DFT results

ωB97X-D3(BJ) gives gaseous GeCl3(Me-amd)⁺ (doublet, cation of: trichloro(N,N'-dimethylacetamidinato)germane) a zero-point energy of 3.695 eV.

ωB97X-D3(BJ) gives gaseous CrBr3⁻ (quintet, anion of: chromium tribromide) a zero-point energy of 0.061 eV.

ωB97X-D3(BJ) predicts that gaseous GeF3(OH)⁻ (doublet, anion of: trifluoro(hydroxy)germane) has a zero-point energy of 0.535 eV, a lowest harmonic wavenumber of 146 cm-1 and a highest harmonic wavenumber of 3877 cm-1.

ωB97X-D3(BJ) predicts that gaseous AlOF2⁻ (singlet, anion of: difluorooxoaluminium) has a zero-point energy of 0.207 eV.

ωB97X-D3(BJ) gives gaseous HfCpBr⁻ (doublet, anion of: bromo(cyclopentadienyl)hafnium) a zero-point energy of 2.265 eV.

ωB97X-D3(BJ) predicts that gaseous Se(iPr)2⁻ (doublet, in loosely held pieces, anion of: diisopropylselenium) (remark: the ion is at best metastable) has a zero-point energy of 4.981 eV.

ωB97X-D3(BJ) predicts that gaseous Co(SiH3)(CO)4 (name: tetracarbonyl(silyl)cobalt) has a zero-point energy of 1.639 eV.

ωB97X-D3(BJ) predicts that gaseous GaMe2(NC4H8)⁻ (doublet, anion of: dimethyl(pyrrolidino)gallium) (remark: the ion is at best metastable) has a zero-point energy of 5.135 eV.

ωB97X-D3(BJ) gives gaseous Ni(CO)2(py) (name: dicarbonyl(pyridine)nickel) a zero-point energy of 2.923 eV.

ωB97X-D3(BJ) gives gaseous AsH2(NEtMe)⁺ (doublet, cation of: (ethylmethylamino)arsine) (remark: the ion is at best metastable) a zero-point energy of 3.453 eV.

ωB97X-D3(BJ) gives gaseous Nb(NEt2)3⁻ (quartet, anion of: tris(diethylamido)niobium) a zero-point energy of 11.218 eV.

ωB97X-D3(BJ) gives gaseous NiCp(allyl) (name: (allyl)(cyclopentadienyl)nickel) a zero-point energy of 4.249 eV.

ωB97X-D3(BJ) gives gaseous Sn(OtBu)2⁺ (doublet, cation of: bis(tert-butoxo)tin) a zero-point energy of 6.814 eV.

ωB97X-D3(BJ) gives gaseous GeHF2 (name: difluorogermyl radical) a zero-point energy of 0.307 eV.

ωB97X-D3(BJ) predicts that gaseous PtO(OH)⁺ (singlet, cation of: hydroxooxoplatinum) has a zero-point energy of 0.435 eV.

ωB97X-D3(BJ) gives gaseous MoF5(NHtBu) (name: (tert-butylamido)pentafluoromolybdenum) a zero-point energy of 4.137 eV.